Computed values

formula & system & method & remark & thermochemical threshold Eth(0 K) [eV] \\
\hline
electron-induced heterolytic cleavage SiH3Br → SiH3⁺ + Br⁻ in the gas phase & - & r2SCAN-D4//ωB97X-D3(BJ) & not checked against measurements & 8.85 \\
the gas-phase dissociative electron attachment e⁻ + SiCl2(NHtBu) → SiCl(NHtBu)⁻ + Cl & - & PBE0-D3(BJ)//ωB97X-D3(BJ) & not checked against measurements & 2.56 \\
the gas-phase dissociative electron attachment e⁻ + Fe(CO)4(NCMe) → Fe(CO)3(NCMe)⁻ + CO & NCMe: acetonitrile & PBE0-D3(BJ)//ωB97X-D3(BJ) & not checked against measurements; the double hybrid and the other functionals disagree & 0.27 \\
the gas-phase dissociative electron attachment e⁻ + SnF4(NCMe) → SnF3(NCMe)⁻ (as loosely held pieces) + F & NCMe: acetonitrile & B2GP-PLYP-D3(BJ)//ωB97X-D3(BJ) & not checked against measurements & 0.43 \\
gas-phase dissociative ionization e⁻ + MgH(OiPr) → Mg(OiPr)⁺ (rearranged) + H + 2 e⁻ & - & CCSD(T)//ωB97X-D3(BJ) & not checked against measurements & 10.08 \\
electron-induced heterolytic cleavage MoF2Cl4 → MoFCl4⁺ + F⁻ in the gas phase & - & r2SCAN-D4//ωB97X-D3(BJ) & not checked against measurements & 9.06 \\
gas-phase dipolar dissociation SnH3(NiPr2) + e⁻ → SnH3⁻ + NiPr2⁺ (rearranged) + e⁻ & - & ωB97M-V//ωB97X-D3(BJ) & not checked against measurements & 5.73 \\
gas-phase dissociative electron attachment e⁻ + SiMe3(iBu) → SiMe3 + iBu⁻ & - & ωB97M-V//ωB97X-D3(BJ) & not checked against measurements & 3.81 \\
the gas-phase dissociative electron attachment e⁻ + MgBr2 → MgBr + Br⁻ & - & CCSD(T)//ωB97X-D3(BJ) & not checked against measurements & 0.84 \\
gas-phase dissociative electron attachment e⁻ + Y(vinyl)Cl2 → Y(vinyl)Cl⁻ (rearranged) + Cl & - & CCSD(T)//ωB97X-D3(BJ) & not checked against measurements & 4.19 \\
gas-phase dissociative ionization e⁻ + CoH(chd) → Co(chd)⁺ + H + 2 e⁻ & chd: 1,3-cyclohexadiene & r2SCAN-D4//ωB97X-D3(BJ) & not checked against measurements & 9.15 \\
the gas-phase dissociative ionization e⁻ + GaH(OH2) → GaH + H2O⁺ + 2 e⁻ & - & B2GP-PLYP-D3(BJ)//ωB97X-D3(BJ) & not checked against measurements & 12.73 \\
gas-phase dissociative ionization e⁻ + Y(iPr-fmd)2 → Y(iPr-fmd)⁺ + iPr-fmd + 2 e⁻ & iPr-fmd: N,N'-diisopropylformamidinato & ωB97M-V//ωB97X-D3(BJ) & not checked against measurements & 9.62 \\
gas-phase dissociative ionization e⁻ + AsH2(NEt2) → AsH2 + NEt2⁺ (rearranged) + 2 e⁻ & - & B2GP-PLYP-D3(BJ)//ωB97X-D3(BJ) & not checked against measurements & 7.29 \\
gas-phase dissociative electron attachment e⁻ + HNsBu2 → CH3CHNHCH(CH3)CH2CH3⁻ + C2H5 & parent molecule: di-sec-butylamine & B2GP-PLYP-D3(BJ)//ωB97X-D3(BJ) & not checked against measurements & 3.64 \\
reaction SiH2(OH2)(g) + e⁻ → SiH2⁻(g) + H2O(g) & - & r2SCAN-D4//ωB97X-D3(BJ) & not checked against measurements & -0.70 \\